Simulation summary

intermetallic CaLa2Ir (space group R-3m) by DFT (r2SCAN) => unscreened intraband plasma energy 3.17 eV, energy of the lowest plasmon mode 10.24 eV, −ε′/ε″ (633 nm) 0.70, αs (opaque sample) 44 %, fraction of daylight transmitted by a 10-nm-thick film 54 %, width of the photon-energy range with hyperbolic dispersion 0.00 eV
niobium tin carbide (Nb4Sn2C) (space group Pbam) by DFT (r2SCAN) => unscreened intraband plasma energy 2.75 eV, smallest principal value of unscreened ħω_p 2.27 eV, energy of the lowest plasmon mode 18.66 eV, αs (opaque sample) 46 %, fraction of daylight transmitted by a 10-nm-thick film 21 %, width of the photon-energy range with hyperbolic dispersion 0.00 eV
Sr2Pd3AuAl4 (space group P-4m2) by DFT (r2SCAN) => unscreened intraband plasma energy 4.79 eV, smallest principal value of unscreened ħω_p 3.81 eV, energy of the lowest plasmon mode 11.23 eV, −ε′/ε″ (633 nm) 1.1, αs (opaque sample) 26 %, fraction of daylight transmitted by a 10-nm-thick film 38 %
intermetallic SrAg2In (space group P6_3/mmc) by DFT (r2SCAN) => unscreened intraband plasma energy 5.73 eV, smallest principal value of unscreened ħω_p 4.28 eV, energy of the lowest plasmon mode 8.66 eV, −ε′/ε″ (633 nm) 0.73, αs (opaque sample) 32 %, fraction of daylight transmitted by a 10-nm-thick film 47 %
Mg2NbPd9 (space group P4/mmm) by DFT (r2SCAN) => unscreened intraband plasma energy 3.97 eV, smallest principal value of unscreened ħω_p 2.88 eV, energy of the lowest plasmon mode 8.31 eV, −ε′/ε″ (633 nm) 0.18, αs (opaque sample) 38 %, fraction of daylight transmitted by a 10-nm-thick film 16 %
intermetallic YTiZn4 (space group F-43m) by DFT (r2SCAN) => unscreened intraband plasma energy 4.26 eV, energy of the lowest plasmon mode 13.86 eV, −ε′/ε″ (633 nm) 0.14, αs (opaque sample) 42 %, fraction of daylight transmitted by a 10-nm-thick film 32 %, mean ε2 over 800–2500 nm (interband only, no Drude term) 36
intermetallic LaAu4Sn12 (space group Im-3) by DFT (r2SCAN) => unscreened intraband plasma energy 2.77 eV, energy of the lowest plasmon mode 12.65 eV, −ε′/ε″ (633 nm) 0.28, αs (opaque sample) 33 %, fraction of daylight transmitted by a 10-nm-thick film 12 %, mean ε2 over 800–2500 nm (interband only, no Drude term) 53
lanthanum copper phosphide (LaCuP) (space group P-6m2) by DFT (r2SCAN) => unscreened intraband plasma energy 3.20 eV, smallest principal value of unscreened ħω_p 2.84 eV, energy of the lowest plasmon mode 0.72 eV, interband absorption onset energy 0.68 eV, transparency bandwidth above the plasmon resonance 0.00 eV, αs (opaque sample) 58 %